Crystal; Symmetry; Theory; Np spin moment magnitude (with SOC) [Bohr magnetons]; net spin moment μS from a spin-orbit calculation [μB per formula unit]
monoclinic NpSr3Na2O6; C2/m, No. 12; r2SCAN+U; 2.51; 2.87